Calculated properties

Ir3Rh (P4/mmm), Cu substituting for Ir (next to 12 Ir), 1 in 24 / MACE-MPA-0 (machine-learned potential) / ΔE$_{sub}$ 0.56 eV
MoSi2-type Au2Al (I4/mmm), Cd substituting for Al, 1 in 16 / r2SCAN meta-GGA / ΔE$_{sub}$ 0.73 eV